Calculated properties

Compound, Space group, Case, Theory, Remark, Surface energy [J/m2]
ordered AgGaSe₀.₅S₁.₅, C2, (101)-oriented surface, r2SCAN+rVV10, -, 0.60
BC₂Lu₂, I4/mmm, (211)-oriented surface, DFT-r2SCAN, -, 1.72
alpha-C₂SiTi₃, -, (101̄2)-oriented surface, r2SCAN+rVV10, -, 2.71
AgMg2InSe4, Cm, (20-1) surface, DFT-r2SCAN, -, 0.42
ScFeCo2, R-3m, (01-15) surface, DFT-r2SCAN, -, 2.30
Mg-Ni-Pt compound MgNi₄Pt, F4̄3m, (111)-oriented surface, DFT-r2SCAN, -, 1.70
Sr₂In₂SnS₇ (strontium indium tin sulfide), P2₁/m, (101)-oriented surface, r2SCAN+rVV10, may be polar, 0.72
BaCeO3, Pm-3m, (110) surface, DFT-r2SCAN, may be polar, 2.32
Cd₂ZnS₃ (cadmium zinc sulfide), Imm2, (100)-oriented surface, r2SCAN+rVV10, -, 0.59
Ni₂Se₃ (nickel selenide), P3̄1c, (112̄2)-oriented surface, DFT-r2SCAN, -, 0.55
Ag₂SeSiTe₂, Cmc2₁, (010)-oriented surface, r2SCAN+rVV10, -, 0.31
Cs2HgAlBr6, Fm-3m, (111) surface, r2SCAN+rVV10, -, 0.16